Computed values

formula & case & method & remark & result \\
\hline
splitting of CHCN* into CH* + CN* on the mixed hafnium/nitrogen-terminated HfN(100) surface & - & optB88-vdW//rev-vdW-DF2 & the same calculation in rev-vdW-DF2 missed its lab check; the barrier may be too low, as DFT didn't follow the whole path & barrier height from the adsorbed reactant to the transition state 2.46 eV \\
surface reaction BH$_{3}$* → BH$_{2}$* + H* over Ru(10$\bar{1}$5) at a Me-amd coverage of 2.4 per nm² & 1.69 nm² cell, Me-amd: N,N'-dimethylacetamidinate & RPBE//rev-vdW-DF2 & the top lies below the separated reactants or products & barrier height from the adsorbed reactant to the transition state -0.26 eV; reverse barrier height, E$_{b}$,rev, from products at infinite separation on the surface -0.24 eV \\